{"formula": "La4BiAsSe2", "sg": "P2/m", "xc": "MACE-MPA-0 (machine-learned potential)", "formation energy [eV/atom]": -1.66}
{"formula": "MgHgSe2", "sg": "Pmn21", "xc": "DFT-r2SCAN", "formation energy [eV/atom]": -0.84}
{"formula": "Nb-Mn-Ru compound Nb6Mn5Ru", "sg": "Immm", "xc": "DFT-PBEsol", "formation energy [eV/atom]": -0.16}
{"formula": "Bi2Sb2As3P", "sg": "Cm", "xc": "MS-PBEl", "remark": "doubtful: it includes the strain energy of another functional's geometry", "formation energy [eV/atom]": 0.05}
{"formula": "ScPtAgIn", "sg": "F-43m", "xc": "DFT-HSE06", "remark": "doubtful: it includes the strain energy of another functional's geometry", "formation energy [eV/atom]": -0.76}
{"formula": "RbCsH2BrCl3", "sg": "C2", "xc": "DFT-PBEsol", "formation energy [eV/atom]": -1.30}
{"formula": "BiSn2SbS5", "sg": "Cm", "xc": "r²SCAN-L", "remark": "doubtful: it includes the strain energy of another functional's geometry", "formation energy [eV/atom]": -0.37}
{"formula": "RbCaCl3", "sg": "P4/mbm", "xc": "DFT-r2SCAN", "formation energy [eV/atom]": -2.56}
{"formula": "Bi4AlGa3O12", "sg": "P2", "xc": "mBEEF", "remark": "doubtful: it includes the strain energy of another functional's geometry", "formation energy [eV/atom]": -1.84}
{"formula": "magnesium rhodium silicide (MgRh2Si)", "sg": "Fm-3m", "xc": "DFT-PBEsol", "formation energy [eV/atom]": -0.78}
{"formula": "Mg-La-Pd compound MgLaPd", "sg": "P-62m", "xc": "DFT-r2SCAN", "formation energy [eV/atom]": -0.66}
{"formula": "Mg-Pd-Ag-Au compound Mg2Pd5Ag2Au3", "sg": "C2/m", "xc": "MS-PBEl", "remark": "doubtful: it includes the strain energy of another functional's geometry", "formation energy [eV/atom]": -0.37}
{"formula": "TlCu3S2", "sg": "C2/m", "observed": "formation enthalpy -159.2 kJ/mol (298 K, EMF)", "xc": "DFT-HSE06", "remark": "doubtful: it includes the strain energy of another functional's geometry", "formation energy [eV/atom]": -0.32}
{"formula": "Mg-Y-In compound MgY4In3", "sg": "I4/mmm", "xc": "N12", "remark": "doubtful: it includes the strain energy of another functional's geometry", "formation energy [eV/atom]": -0.43}
{"formula": "strontium calcium silver oxide (SrCaAg2O4)", "sg": "P-1", "xc": "SevenNet-l3i5 (machine-learned potential)", "formation energy [eV/atom]": -1.51}
{"formula": "scandium platinum tin germanide (Sc8Pt6SnGe)", "sg": "Fmm2", "xc": "PET-OMat-S (machine-learned potential)", "formation energy [eV/atom]": -1.07}
{"formula": "rubidium potassium copper hydride (RbKCu2H4)", "sg": "F-43m", "xc": "DFT-r2SCAN", "formation energy [eV/atom]": -0.14}
{"formula": "CrInCs2I3Cl3", "sg": "Fmm2", "xc": "DFT-HSE06", "formation energy [eV/atom]": -1.38}
{"formula": "VB", "sg": "Pnma", "observed": "VB (Cmcm): formation enthalpy -33.1 kcal/mol (298 K)", "xc": "DFT-HSE06", "formation energy [eV/atom]": -1.00}
{"formula": "strontium copper sulfide (Sr2Cu3S5)", "sg": "Immm", "xc": "MACE-MPA-0 (machine-learned potential)", "formation energy [eV/atom]": -0.88}
{"formula": "Ir4Sb4TeS3", "sg": "R3", "xc": "MACE-MPA-0+D3(BJ) (machine-learned potential)", "formation energy [eV/atom]": -0.53}
{"formula": "calcium copper silicide (CaCu2Si)", "sg": "R-3m", "xc": "SCAN+rVV10", "remark": "doubtful: it includes the strain energy of another functional's geometry", "formation energy [eV/atom]": -0.33}
{"formula": "VPt", "sg": "P4/mmm", "xc": "r²SCAN+SOC", "formation energy [eV/atom]": -0.61}
{"formula": "SnPb5S3Se3", "sg": "P3m1", "xc": "DFT (LDA)", "remark": "doubtful: it includes the strain energy of another functional's geometry", "formation energy [eV/atom]": -0.51}
{"formula": "HfTiSe4", "sg": "Pc", "xc": "DFT-HSE06", "formation energy [eV/atom]": -1.17}
{"formula": "CsAcCl4", "sg": "Fd-3m", "xc": "DFT-r2SCAN", "formation energy [eV/atom]": -2.61}
{"formula": "potassium rubidium lithium telluride (KRb3Li4Te4)", "sg": "I4mm", "xc": "DFT-PBEsol", "formation energy [eV/atom]": -1.07}
{"formula": "Zn3SeTe2", "sg": "Cc", "xc": "GAM", "remark": "doubtful: it includes the strain energy of another functional's geometry", "formation energy [eV/atom]": -0.37}
{"formula": "Mn-Rh-Cd-In compound MnRh6Cd3In2", "sg": "Cmmm", "xc": "DFT-r2SCAN", "formation energy [eV/atom]": -0.31}
{"formula": "In2Al3LiS4Se4", "sg": "P-4", "xc": "DFT (LDA)", "remark": "doubtful: it includes the strain energy of another functional's geometry", "formation energy [eV/atom]": -0.87}
{"formula": "W2TaS5Se", "sg": "Cm", "xc": "rSCAN", "remark": "doubtful: it includes the strain energy of another functional's geometry", "formation energy [eV/atom]": -0.98}
{"formula": "strontium lanthanum iron oxide (Sr2LaFeO6)", "sg": "Fm-3m", "xc": "DFT-r2SCAN", "remark": "not the ground state", "formation energy [eV/atom]": -2.62}